DFT results

RPBE at r2SCAN's lattice predicts that Li on Ga's site next to Mn on Ga's site in wurtzite GaN (P63mc) (charge 0, Cs symmetry) has an interatomic distance d_Li–N from the defect Li, averaged over 3 adjacent N atoms of 1.970 angstrom.